Calculated properties

the transition state for gas-phase oxidative addition of HF to RhCl(CO) to give RhHClF(CO) (on the triplet potential energy surface) was studied in ωB97X-D3(BJ), where its magnitude of ν_imag equals 977 cm^-1, its net Hirshfeld charge on the first reactant moiety equals 0.22 e and its net spin population on the first reactant fragment equals 1.88.

the transition state of the gas-phase ligand exchange Ni(CH2CHCH2)2 + SiH3N(CH3)2 → Ni(CH2CHCH2)(N(CH3)2) + SiH3CH2CHCH2 (singlet channel, step 2 out of 2) was studied in ωB97X-V, where its magnitude of ν_imag equals 19 cm^-1 and its net Hirshfeld charge on the first reactant moiety equals 0.07 e.

Within ωB97X-D3(BJ), the transition state of the gas-phase protolysis W(OH)3Br2 + H2O → W(OH)4Br + HBr (doublet path, step 1 of 2) is found to have a magnitude of ν_imag of 26 cm^-1, a net Hirshfeld charge on the first reactant moiety of -0.14 e and a net spin population on the first reactant fragment of 0.98.

the transition state of the gas-phase protolysis RuO(NH2)2F2 + NH3 → RuO(NH2)3F + HF (singlet path) was studied in ωB97X-V, where its magnitude of ν_imag equals 560 cm^-1 and its net Hirshfeld charge on the first reactant moiety equals -0.15 e.

the transition state of the gas-phase protolysis Co(EtCp)2 + CH3OH → Co(CH3O)(EtCp) + EtCpH (quartet path; EtCpH: 1-ethylcyclopentadiene) was studied in ωB97X-D3(BJ), where its magnitude of ν_imag equals 1040 cm^-1, its net Hirshfeld charge on the first reactant moiety equals 0.08 e and its net spin population on the first reactant fragment equals 2.90.

the transition state of the gas-phase oxidative addition IrCl3 + N2H4 → Ir(NH2)2Cl3 (triplet path) was studied in ωB97X-D3(BJ), where its magnitude of ν_imag equals 768 cm^-1, its net Hirshfeld charge on the first reactant moiety equals -0.31 e and its net spin population on the first reactant fragment equals 1.35.

the transition state for gas-phase oxidative addition of CH4 to Rh(CH2CHCH2)(CO)2 to give RhH(CH2CHCH2)(CH3)(CO)2 (reaction path with 2S+1 = 1) was studied in ωB97X-D3(BJ), where its magnitude of ν_imag equals 900 cm^-1 and its net Hirshfeld charge on the first reactant moiety equals 0.10 e.

the transition state of the gas-phase silylation Ni(tmeda)Cl2 + SiH2Cl2 → Ni(SiHCl2)(tmeda)Cl + HCl (singlet path; tmeda: tetramethylethylenediamine) was studied in ωB97X-D3(BJ) (remark: spin-contaminated), where its magnitude of ν_imag equals 797 cm^-1, its internuclear distance R(Ni–H) of the additional bond between the two reactant fragments equals 1.57 Å, its Mayer bond order (MBO) of the additional Ni–H bond linking the reactants equals 0.33, its internuclear distance R(Cl–Si) of the additional bond between the two reactant fragments equals 2.58 Å, its Mayer bond order (MBO) of the additional Cl–Si bond linking the reactants equals 0.32 and its net Hirshfeld charge on the first reactant moiety equals 0.09 e.

the transition state of the gas-phase ligand exchange PtCl2(CO)2 + GeH4 → PtHCl(CO)2 + GeH3Cl (singlet path, step 2 of 2) was studied in ωB97X-D3(BJ), where its magnitude of ν_imag equals 256 cm^-1, its internuclear distance R(Pt–Ge) of the additional bond between the two reactant fragments equals 2.67 Å, its Mayer bond order (MBO) of the additional Pt–Ge bond linking the reactants equals 0.46 and its net Hirshfeld charge on the first reactant moiety equals -0.02 e.

Within ωB97X-D3(BJ), the transition state of the gas-phase protolysis AlCl2F + HCl → AlCl3 + HF (singlet path) is found to have a magnitude of ν_imag of 663 cm^-1 and a net Hirshfeld charge on the first reactant moiety of -0.11 e.

the gas-phase protonolysis TS for Ta(CH3)Cl2I2 + HI → TaCl2I3 + CH4 (reaction path with 2S+1 = 1) was studied in ωB97X-D3(BJ), where its magnitude of ν_imag equals 201 cm^-1 and its net Hirshfeld charge on the first reactant moiety equals -0.07 e.

the gas-phase protonolysis TS for Ta(CH3)3Cl2 + HI → Ta(CH3)3ClI + HCl (reaction path with 2S+1 = 1) was studied in ωB97X-D3(BJ), where its magnitude of ν_imag equals 333 cm^-1 and its net Hirshfeld charge on the first reactant moiety equals -0.03 e.